DFT results

Within r²SCAN+rVV10, amorphous 96.4HfO$_{2}$-3.6Al$_{2}$O$_{3}$ (mol%) (remark: a learned potential made the glass; this method failed its lab check; its conductivities tend to be low) is found to have a harmonic Allen-Feldman heat conductivity at room temperature of 0.875 W/m-K and a 300 K thermal diffusivity of 0.340 mm²/s. Within r²SCAN+rVV10, amorphous Si$_{0.61}$Al$_{0.24}$Ca$_{0.15}$O$_{1.346}$N$_{0.256}$ (remark: a learned potential made the glass; this method failed its lab check; its conductivities tend to be low) is found to have a harmonic Allen-Feldman heat conductivity at room temperature of 0.964 W/m-K and a 300 K thermal diffusivity of 0.496 mm²/s. Within r²SCAN+rVV10, amorphous Si53N26H13O8 at 2.185 g/cm³ (remark: a learned potential made the glass; this method failed its lab check; its conductivities tend to be low) is found to have a harmonic Allen-Feldman heat conductivity at room temperature of 0.638 W/m-K and a 300 K thermal diffusivity of 0.380 mm²/s. Within r²SCAN+rVV10, amorphous 62.8HfO$_{2}$-30.9SiO$_{2}$-6.4Y$_{2}$O$_{3}$ (mol%) (remark: a learned potential made the glass; this method failed its lab check; its conductivities tend to be low) is found to have a harmonic Allen-Feldman heat conductivity at room temperature of 0.704 W/m-K and a 300 K thermal diffusivity of 0.305 mm²/s.